Simulation summary

According to DFT-r2SCAN, B_Al–Sc_Al in aluminum nitride (charge 0, atom: Sc with 4 N at 2.03 to 2.08 Å, part of the defect) has a ground-state q_Bader(Sc) of 1.85 e.
According to ωB97M-V/C-PCM//B3LYP-D4, the aqueous oxidation of the Si-C bond in Si(OH)F2-CH2SiH3, a cluster model of SiC or SiCO, by H2SO5 (3 more explicit waters, c(etchant) = 1 mol/L, etchant preassembled, oxidation in multiple steps) (remark: this method missed its lab check; the change with temperature is unreliable; probably too high, as this functional overestimates saddles with a long O-O bond) has a log10 k (Eyring, per bond, k in s⁻¹, 80 °C, 1 M preassociated etchant) of -8.0 and a log10 k (Eyring, per bond, k in s⁻¹, 130 °C, 1 M preassociated etchant) of -6.5.
According to HISS + transition-state theory with a kT/h prefactor, an As dangling bond (backed by two Ga and one As) near the interface of Al2O3 on As-terminated GaAs(001) (1.2 Å into the GaAs from interface 1, the upper As-terminated (001) face of GaAs against Al2O3, total charge 0, reaction: As• + H2O → As-OH + H) (remark: one path at one site in one model; the released atom ends up bonded, not free; not checked against measurements) has a log10 of the ZPE-corrected forward rate constant in s⁻¹ at 125 °C of 2.1, a log10 of the ZPE-corrected forward rate constant in s⁻¹ at 400 °C of 6.8, a log10 kr (s⁻¹, ZPE-corrected, T = 125 °C) of -0.8 and a log10 kr (s⁻¹, ZPE-corrected, T = 400 °C) of 5.0.
According to HSE06 ΔSCF on r2SCAN+rVV10 geometries, a C atom (in CH3O; bonded to 3 H and O) of the adsorbed product of the step MeOH → OMe* + H* (MeOH dissociates at a bond to H) on bare GaAs(110) (coverage 0.74 per nm²) (remark: not checked against measurements; the product may have lower forms) has a C 1s binding energy shift relative to C bonded to 3 H and O in gas-phase methanol of -2.12 eV.
At the r2SCAN+rVV10 level, a (111) slab in vacuum with 5 cation layers cleaved from bulk cubic HfO2 (space group P-43m) (4 H2O adsorbed on each surface per 44 Å² cell) (remark: not checked against measurements; the film left that phase as it relaxed, and what it became depends on the search) shows a surface excess stress per side of the slab, parallel to the 7.16 Å cell axis (negative if compressive) of -1.17 N/m, an excess in-plane normal force per unit width per face perpendicular to the 7.16 Å cell edge (positive in tension) of -4.60 N/m and an abs. excess shear stress (per face, along the 7.16 Å cell axis) of 0.45 N/m.
According to DFT-PBEsol, diffusion of the pair of substitutional Ti and a vacancy on Si sites along the (211) twin boundary in C11b MoSi2 (remark: not checked against measurements) has a segregation energy of the defect from the MoSi2 lattice interior (negative = trapped at the boundary) of -2.10 eV.
According to PW6B95-D3(BJ)//ωB97X-D3(BJ), gas-phase ligand exchange between MoH(O)2Br and BH3 to form MoH2(O)2 and BH2Br (remark: not checked against measurements) has a 298 K reaction enthalpy of 65.9 kJ/mol.
According to r2SCAN+rVV10 on rev-vdW-DF2 geometries, an ordered monolayer of the thiol C10H5F17S (R-SH → RS* + H*, R = 1H,1H,2H,2H-perfluorodecyl, H* on a surface anion) on pristine GaN(10-10) (2.43 molecules/nm², 2 per cell) (remark: not checked against measurements) has an energy change per molecule on reaction of the gas with the uncoated surface (negative if energy is released) of -3.74 eV.
At the TASK on r2SCAN geometries level, H_O-doped rutile-type GeO2 (P42/mnm) at 1.04% O-site occupancy (7.5×10^20 cm^-3) (neutral dopants on a regular lattice, r2SCAN cell of the dopant-free crystal, SOC off) (remark: not checked against measurements; the mass is rough, as the band is strongly mixed) shows a band velocity renormalization v/v_undoped at the Fermi surface (corrected for Brillouin-zone folding) of 0.60.
At the RPBE on r2SCAN geometries level, Ir dissolved in orthorhombic molybdenum mononitride [#62] (chemical potentials bounded by the elemental phases or spontaneous vacancy formation, competing compounds not considered) (remark: not checked against measurements; the perfect host can distort, which makes this less sure; this route is in doubt) shows a Q_int (equilibrium, Mo-rich, from the most stable site) of 6.59 eV and a Q_int (equilibrium, N-rich, from the most stable site) of 7.03 eV.
According to optB86b-vdW on r2SCAN geometries, the point defect Au_Ta in tetragonal Ta4N5 [#87] (chemical potentials bounded by the elemental phases or spontaneous vacancy formation, competing compounds not considered) (remark: not checked against measurements) has a dissolution energy of Au from bulk Au (Ta-rich) of 6.49 eV and a dissolution energy of Au from bulk Au (N-rich) of 3.94 eV.
At the RPBE ΔSCF on r2SCAN+rVV10 geometries level, a surface Ni atom (bonded to 4 Si, and to I of the adsorbate; 0.2 Å above the adsorbate-free surface's top heavy atom; one of 2 alike) beside reacted HfI4 (split into HfI2 (on Ni and Si), I (on Ni) and I (on Si)) on clean NiSi(010) (Pnma setting, b the shortest axis) (adsorbed at an areal density of 0.89/nm²) (remark: its lab check passed, but had no case like this; the thin slab distorts; the surface is metastable, as it has a lower form; its calibration, in a metal, may not carry over; other products may be lower) shows a Ni 2p3/2 BE (vs. EF, one-point calibration to experiment) of 852.86 eV.
At the PBEsol ΔSCF on r2SCAN geometries level, Li_Ga–S_O in beta-gallium(III) oxide (charge +2, on the Ga site with 6 O at 1.94 to 2.07 Å and the O site with 4 Ga at 1.87 to 2.07 Å, atom: Li with 4 O at 1.78 to 2.12 Å, 1 S at 2.30 Å and 2 Ga at 2.58 Å, part of the defect) (remark: such values missed their lab check, which had only other elements) shows a Li 1s BE shift referenced to the lithium-on-gallium defect with charge -2 of 1.40 eV.
According to r2SCAN ΔSCF, an In atom (neighbours O at 1.98, 2.05, 2.13 and 2.14 Å; nearest metal Zn at 3.18 Å) in amorphous ternary oxide containing indium and zinc in a mole ratio of 1 to 5 (melt-quench model no. 5, without defects) (remark: not checked against measurements; a learned potential made the glass) has an In 3d core-level shift (CLS) from the mean In binding energy in the pristine film of 0.21 eV.
At the LAK on r2SCAN geometries level, a Zn atom (bonded to 5 O; to 6 O without the defect; 3.84 Å from the defect) at interstitial H (charge +1; as a hydroxyl; nearest metals Ga at 2.3 Å, Ga at 2.8 Å, Ga at 2.9 Å, Zn at 2.9 Å and Ga at 3.1 Å) in amorphous ternary oxide containing gallium and zinc in a mole ratio of 5 to 1 (remark: such values missed their lab check; a learned potential made the glass) shows a ⁶⁷Zn quadrupolar coupling constant C_Q of 11.8 MHz.
According to r2SCAN+rVV10, the reaction Si-N + H2 → Si-H + H-N of one molecule with one Si-N bond in a-Hf2Si2O5N2 (at one 1.74 Å bond picked as typical, with the attacked Si bonded to 1 O and 3 N, and the leaving N to 2 Si and 1 Hf at angles of 91° and 138° to the bond) (remark: not checked against measurements; a learned potential made the glass; the search is unsure in glasses with a metal) has a ΔE(free molecule + empty glass → pre-reaction complex) of -0.23 eV.